DFT results

- W₄Mo₃N₇ (P6̄m2), +1.2% biaxial strain parallel to (112̄0): PBE computed Eg 0.0 eV
- Hf3TiN4 (P21/m), -1.2% biaxial strain in the (100) plane: PBEsol computed Eg 0.0 eV
- L12 YPt₃ (Pm3̄m): vdW-DF-cx computed Eg 0.0 eV
- Hg2SeTe (P3m1), +2% uniaxial strain along [11-20]: HSE06 (remark: doubtful: the gap is so narrow that the bands may be crossed or inverted) computed Eg 0.1 eV
- SnGeSi₆ (P4̄2m): PBE (remark: doubtful: the gap is so narrow that the bands may be crossed or inverted) computed Eg 0.1 eV
- Li₂TaNbO₆ (P4/mmm): HSE06@PBE computed Eg 3.4 eV
- SrLaCuO₄ (Cmmm): rSCAN computed Eg 0.0 eV
- In₆GaAlAs₈ (Pm): PBE+D3(BJ) computed Eg 0.0 eV
- MgSn3O4 (P4mm): PBE+D3(BJ) computed Eg 1.0 eV
- ZrPtS4 (C2/m), +1.5% biaxial strain in the (100) plane: HSE06@PBE computed Eg 1.1 eV
- HfNb₂TiO₈ (Pm), under an applied pressure of 8 GPa: PBEsol computed Eg 0.0 eV
- YAlO₃ (R3̄): HSE06@PBE computed Eg 6.6 eV
- GeSi2N4 (Pm), -3% uniaxial strain along [001], other dimensions held: HSE06@PBE computed Eg 5.0 eV
- VMoC₂ (P4/mmm), +2.25% biaxial strain parallel to (110): PBE+SOC computed Eg 0.0 eV
- CuTe, ultrathin sheet: HSE03 computed Eg 0.0 eV
- Mg₄SnGeSi₂O₁₂ (P1), (100) in-plane biaxial strain of +2%, no out-of-plane cell relaxation: PBEsol computed Eg 2.7 eV